Calculated properties

compound	symmetry	functional	ΔHf [eV/atom]
Sc2Hf2Rh3	R-3m, No. 166	r2SCAN	-0.86
FePd5	P-62m	r2SCAN	-0.11
BaRuSi	Cmcm	r2SCAN+rVV10	-0.60
InTa4Se8	F-43m, No. 216	r2SCAN	-0.87
Rb3Y3PtO8	R-3m, No. 166	r2SCAN	-2.50
Cr2FeGaN	P4/mmm, No. 123	r2SCAN	-0.23
MgRhTeO6	P-31c	r2SCAN	-1.45
La2NiGaO6	C2/m, No. 12	r2SCAN+U	-2.74